Computed values

When gaseous CrF5 (name: chromium pentafluoride) is calculated with CCSD(T)//ωB97X-D3(BJ) (remark: not checked against measurements; a large triples correction), the EA_vert is 5.05 eV, the adiabatic EA is 5.50 eV and the anion VDE is 5.88 eV.

When gaseous Cr(CO)5(NH3) (name: amminepentacarbonylchromium) is calculated with r2SCAN-D4//ωB97X-D3(BJ) (remark: not checked against measurements), the EA_vert is 0.71 eV, the AEA to a weakly bound anionic complex of fragments is 1.33 eV and the E(neutral) − E(anion) at the optimised anion geometry (weakly bound fragments) is 2.63 eV.